Computed values

HISS run on Fe3Ni4Ga (P4/mmm) (remark: doubtful: it relaxed to a cell whose proportions differ from the given one's by over 8%) finished: calculated band gap E_g = 0.00 eV
RS-DDH+SOC run on LuRhH6 (R-3m) finished: calculated band gap E_g = 1.56 eV
HSE06 run on strontium hafnate (SrHfO3) (Imma) finished: calculated band gap E_g = 5.64 eV; vs expt.: SrHfO3 (cubic perovskite, Pm-3m): band gap 6.1 eV
HSE06 run on BiGaO2S (P4mm) finished: calculated band gap E_g = 2.41 eV
PBEsol run on ZrNb2W3 (P4/mmm), cell parameters taken from MoNb2W3 finished: calculated band gap E_g = 0.00 eV
TM run on SrS4 (P2/m) finished: calculated band gap E_g = 0.00 eV
WC run on TiSiC2 (P3m1) finished: calculated band gap E_g = 1.04 eV
evGW0@PBEsol run on Ba2MgSeO6 (Fm-3m) finished: calculated band gap E_g = 3.38 eV